formula, space group, theory, result
WSi2As2P2, "R3m, no. 160", r2SCAN+rVV10 with independent particles and HSE06's gap, electronic contribution to the relative permittivity at the independent-particle level 14.49; polarization-dependent absorption edge shift 1.59 eV; photovoltaic efficiency limit for an absorber thickness of 500 nm 15.3 %; optical absorption coefficient α at 589 nm 8.94 per μm
chalcopyrite AgAlS2, -, r2SCAN with independent particles and HSE06's gap, electronic contribution to the relative permittivity at the independent-particle level 5.13; νd 18.5; polarization-dependent absorption edge shift 0.27 eV; photovoltaic efficiency limit for an absorber thickness of 500 nm 2.2 %; optical absorption coefficient α at 589 nm 0.00 per μm